Simulation summary

We ran B3PW91 on 3R-copper indium oxide and found that its calculated largest gap near E_F is 2.036 eV and its calculated E_gap (HOMO-LUMO) is 2.036 eV. We ran B3PW91 on ordered Sc₀.₅Al₀.₅N (space group P3m1) and found that its calculated largest gap near E_F is 4.688 eV and its calculated E_gap (HOMO-LUMO) is 4.688 eV. We ran MS-PBEl on a neutral vacant Pt site in RhPtAl₂ (space group Cmmm) (32-atom host supercell) and found that its N(E) within ~0.4 eV of E_F is 0.305 states/eV per atom. We ran r²SCAN on Cs₄Al₄AsTe₇ (space group P1) (closely spaced impurity pair) and found that its E(pair) − E(isolated defects) is -0.619 eV. When the (110) surface of GdRhSi (space group Pnma) (3.7 Å film) is calculated with HISS, the calculated band gap is 0.00 eV. We ran r²SCAN+D3(BJ) on InAl5Se5S (space group Cm) and found that its m_h* (harmonic average over directions) is 0.493 m_e. We ran r²SCAN+D3(BJ) on Bi₂In₂STe₅ (space group P2/m) and found that its N(E) within ~0.4 eV of E_F is 0.347 states/eV per atom. When SrCaS2 (space group I41/amd) is calculated with GGA-PBEsol, the one-third of the trace of the high-frequency dielectric tensor is 5.032, the zero-frequency electronic refractive index (directional average) is 2.243 and the signed birefringence (n_ε − n_ω) is 0.002. When a Sn-for-Te substitution in PtTe₂ (platinum ditelluride) (space group P-3m1) (dopant: Sn, 2.78%) is calculated with HSE, the N(E) within ~0.4 eV of E_F is 0.249 states/eV per atom. When a neutral H interstitial in La2IrPt3Ga4 (space group P-4m2) (30-atom cell) is calculated with HSE, the N(E) within ~0.4 eV of E_F is 0.430 states/eV per atom. We ran r²SCAN on a Mg-for-Pt substitution in L1₁-ordered PtCu (1 out of 16) and found that its N(E) within ~0.4 eV of E_F is 0.470 states/eV per atom. When the (10-10) surface of CoNi2Zn (space group R-3m) (5.8 Å film) is calculated with r²SCAN+rVV10, the net magnetic moment μ is 0.76 μ_B/atom. When the (0001) facet of ZrZn₃ (space group P6₃/mmc) (8.6 Å thick film) is calculated with DFT-LDA (remark: doubtful: it includes the strain energy of another functional's geometry), the specific surface energy is 1.73 J/m². We ran GGA-PBEsol on a neutral Mg self-interstitial in Mg₃Y₃Au₂Al (space group P-62m) (27-atom host supercell) and found that its N(E) within ~0.4 eV of E_F is 0.549 states/eV per atom. We ran HSE on the (10-10) surface of CaSn2Te3 (space group P-3m1) (3.9 Å film) and found that its IP is 4.96 eV. We ran GGA-PBEsol on a Sb-for-Se substitution in Ag₂InGaSe₂Te₂ (space group C2) (1 out of 8) (remark: doubtful) and found that its substitutional energy is 1.34 eV.